Computed values

r2SCAN gives Ti replacing Hf in the TiN(001)/m-HfO2(010)/TiN(001) stack with 7.5 additional O per square nanometre (2.9 Å from the electrode's outer plane at interface 1, at a site bonded to 7 O, 9.4×10¹³ per cm²) (remark: one site in one model; not checked against measurements) a formation energy at the electrode's Fermi level (against hcp Ti and hcp Hf) of 1.27 eV.